Simulation summary

Formula	Case	Theory	Remark	Result
the gas-phase protolysis Ta(CH3O)2F3 + CH3OH → Ta(CH3O)3F2 + HF	-	PW6B95-D3(BJ)//ωB97X-D3(BJ)	the same calculation in ωB97M-V missed its lab check on transition metals' reaction enthalpies	enthalpy of reaction at 298 K 24.1 kJ/mol
gas-phase ethyl/chloride exchange between CpRu(CO)2(C2H5) and BCl3, forming CpRu(CO)2Cl and BCl2CH2CH3	-	PW6B95-D3(BJ)//ωB97X-D3(BJ)	not checked against measurements	enthalpy of reaction at 298 K -37.2 kJ/mol
gas-phase reaction WO(NH2)F3 + NH3 → WO(NH2)2F2 + HF	-	PW6B95-D3(BJ)//ωB97X-D3(BJ)	the same calculation in ωB97M-V missed its lab check on transition metals' reaction enthalpies	enthalpy of reaction at 298 K 39.6 kJ/mol
metathesis reaction SiF4 + BCl3 → SiClF3 + BCl2F in the gas phase	-	r2SCAN-D4//ωB97X-D3(BJ)	not checked against measurements	enthalpy of reaction at 298 K -5.9 kJ/mol
the gas-phase ligand exchange IrCl3 + SiH3N(CH3)2 → Ir(N(CH3)2)Cl2 + SiH3Cl	-	r2SCAN-D4//ωB97X-D3(BJ)	not checked against measurements; strong spin-orbit coupling is left out	enthalpy of reaction at 298 K -103.4 kJ/mol
gas-phase reaction RuF3 + NH3 → RuF2(NH2) + HF	-	CCSD(T)//PBE0-D3(BJ)	not checked against measurements; a ground state's spin is unsure; the program warned about an electronic state	reaction enthalpy at 298 K -33.8 kJ/mol
gas-phase reaction Ga(CH3)3 + CH3SH → Ga(CH3S)(CH3)2 + CH4	-	CCSD(T)//ωB97X-D3(BJ)	-	enthalpy of reaction at 298 K -110.0 kJ/mol
gas-phase reaction AlH(CH3)2 + H2 → AlH2(CH3) + CH4	-	CCSD(T)//ωB97X-D3(BJ)	-	enthalpy of reaction at 298 K -13.7 kJ/mol
gas-phase oxidative addition Rh(C2H4)2(acac) + GeH4 → RhH(C2H4)2(GeH3)(acac)	acac: acetylacetonate	PW6B95-D3(BJ)//ωB97X-D3(BJ)	the same calculation in ωB97M-V missed its lab check on transition metals' reaction enthalpies; a species has a lower, rearranged form	enthalpy of reaction at 298 K 8.6 kJ/mol
gas-phase abstraction Ru(CH3)Cp(CO)2 + NH2 → Ru(CH2)Cp(CO)2 + NH3	-	PW6B95-D3(BJ)//ωB97X-D3(BJ)	the same calculation in ωB97M-V missed its lab check on transition metals' reaction enthalpies	enthalpy of reaction at 298 K -31.0 kJ/mol
gas-phase reaction TiCl3I + HI → TiCl2I2 + HCl	-	PW6B95-D3(BJ)//ωB97X-D3(BJ)	the same calculation in ωB97M-V missed its lab check on transition metals' reaction enthalpies	enthalpy of reaction at 298 K 7.3 kJ/mol
the gas-phase oxidative addition Rh(Me-amd)(CO)2 + PH3 → RhH(Me-amd)(PH2)(CO)2	Me-amd: N,N'-dimethylacetamidinate	PW6B95-D3(BJ)//ωB97X-D3(BJ)	the same calculation in ωB97M-V missed its lab check on transition metals' reaction enthalpies	enthalpy of reaction at 298 K 19.4 kJ/mol
gas-phase silylation Ni(CH2CHCH2)Cp + Si2Cl6 → Ni(SiCl3)Cp + SiCl3CH2CHCH2	-	PW6B95-D3(BJ)//ωB97X-D3(BJ)	not checked against measurements; a ground state's spin is unsure	enthalpy of reaction at 298 K 18.7 kJ/mol
metathesis reaction WH3(O)Cl + BH3 → WH4(O) + BH2Cl in the gas phase	-	ωB97M-V//ωB97X-D3(BJ)	not checked against measurements	enthalpy of reaction at 298 K 92.9 kJ/mol; molar Gibbs energy change on reaction at 100 °C and a pressure of 1 bar 86.4 kJ/mol; molar Gibbs energy change on reaction at 200 °C and a pressure of 1 bar 84.8 kJ/mol; molar Gibbs energy change on reaction at 300 °C and a pressure of 1 bar 83.2 kJ/mol; molar Gibbs energy change on reaction at 400 °C and a pressure of 1 bar 81.6 kJ/mol
gas-phase reaction PtF6 + N2H4 → Pt(NH2NH)F5 + HF	-	r2SCAN-D4//ωB97X-D3(BJ)	the same calculation in ωB97M-V missed its lab check on transition metals' reaction enthalpies; a species has a lower, rearranged form; strong spin-orbit coupling is left out	enthalpy of reaction at 298 K -275.1 kJ/mol
gas-phase reaction Ti(CH3)Cl3 + H2O2 → Ti(OOH)Cl3 + CH4	-	PW6B95-D3(BJ)//ωB97X-D3(BJ)	the same calculation in ωB97M-V missed its lab check on transition metals' reaction enthalpies	enthalpy of reaction at 298 K -166.5 kJ/mol